Calculated properties

Within HSE, complex of one oxygen vacancy and 2 hydrogen atoms near the a-HfO2/a-SiO2 interface (within non-crystalline HfO2, 1.2 Å from interface no. 1) (remark: one site in one model; shallow levels aren't counted; the passivant doesn't stay bonded at the defect) is found to have a stable charge state q at E_F = E_V (amorphous HfO2) of 4 e and an equilibrium defect charge in the n-type limit, E_F = E_C of amorphous HfO2 of 0.00 e.